{"compound": "CaH₄Pt", "space_group": "C2/c", "method": "r2SCAN", "computed bandgap energy [eV]": 2.11}
{"compound": "Ba₂CuPt₂", "space_group": "Cmce", "method": "r2SCAN", "D_calc [g/cm³]": 9.71, "atomization energy per atom [eV atom⁻¹]": 4.51, "density of states at the Fermi level [per eV per atom]": 0.528}
{"compound": "ClLaTe", "space_group": "Pnma", "method": "r2SCAN+rVV10", "formation energy from the elements [eV atom⁻¹]": -2.37}
{"compound": "NiSnZr half-Heusler", "method": "r2SCAN+rVV10", "formation energy from the elements [eV atom⁻¹]": -0.77}